Compound; Case; Method; Remark; Longitudinal sound speed along c at open circuit [km/s]
Lu-substituted wurtzite GaN (33.3% cation-site substitution); (0001) film, biaxial strain ε = 0%, one quasi-random cation arrangement in a Ga₃₂Lu₁₆N₄₈ cell; DFT (PBEsol); not checked against measurements; 5.56
wurtzite AlN with germanium substituted on 12.5% of cation sites and a compensating cation-vacancy concentration of 4.17% of cation sites; σ = 0, single SQS configuration, Al₄₀Ge₆N₄₈; HSE06 hybrid DFT; -; 10.22
Sc-substituted wurtzite GaN (33.3% cation-site substitution); (0001) film, biaxial strain ε = 0%, one quasi-random cation arrangement in a Ga₃₂Sc₁₆N₄₈ cell; r2SCAN+rVV10; not checked against measurements; 7.12